Computed values

r2SCAN+rVV10 with HSE06 band edges predicts that a La dopant on a Hg site (La(Hg)) in ordered Hg0.25Cd0.75Te (space group P-43m) (Δμ at the growth limit of lowest defect ΔHf) has a formation energy at the VBM for charge state +1 of 1.00 eV and a formation energy at the VBM for charge state 0 of 2.12 eV.
DFT-r2SCAN predicts that a random substitutional alloy of Al3.778In0.222C3 (space group R-3m) has an average nearest-neighbor distance d(Al–C) of 2.07 angstrom and an average nearest-neighbor distance d(In–C) of 2.23 angstrom.